Simulation summary

## Pb5SnO8 [P2/m]
r2SCAN+rVV10 results
K0: 46 GPa

## CrS4Zn2 [Fd-3m]
r2SCAN+rVV10 results
volume: 18.0 A^3/atom

## Ir3Si4W [P21/m]
DFT-r2SCAN results
theoretical density: 12.62 g/cm³
decomposition energy (negative if stable): 50 meV per atom
atomization energy per atom: 6.57 eV atom⁻¹
total DOS at the Fermi energy: 0.34 per eV per atom

## CdNa4O3 [Cc], (001) surface plane
r2SCAN+rVV10 results
remark: may be polar
surface energy: 0.74 J m-2

## AlOPZn [P4/nmm]
r2SCAN+rVV10 results
magnetization M: 0.00 μ_B/atom

## AgGa2O6Zr [P2/c]
DFT-r2SCAN results
volume: 11.5 A^3/atom

## S2Sb2Te [Pnma]
r2SCAN+rVV10 results
magnetization M: 0.00 μ_B/atom

## BaSb2V2 [P4/mbm]
DFT-r2SCAN results
maximum on-site magnetic moment: 2.08 μB
μ0M: 0.00 T
absolute DOS spin polarization at EF: 0.00 %
E(lowest non-FM order) − E(FM): -78 meV per magnetic atom